Simulation summary

Q: What does DFT-r2SCAN give for Cd2La in Fd-3m?
A: The electron-phonon interaction constant lambda is 0.516 and the electronic mean free path at T = 300 K is 4.752 nm.

Q: What does DFT-PBEsol give for Ag7Pt in Fm-3m (on the lattice of Rh7Pt)?
A: The electron-phonon interaction constant lambda is 0.064 and the electronic mean free path at T = 300 K is 82.47 nm.

Q: What does DFT-r2SCAN give for TiZr2HfN2 in Pm?
A: The electron-phonon interaction constant lambda is 0.432 and the electronic mean free path at T = 300 K is 4.832 nm.

Task: estimate the DFT-r2SCAN result for tantalum monoarsenide (TaAs) in Immm (on the lattice of TaSi).
Answer: electron-phonon interaction constant lambda 1.037 and electronic mean free path at T = 300 K 2.729 nm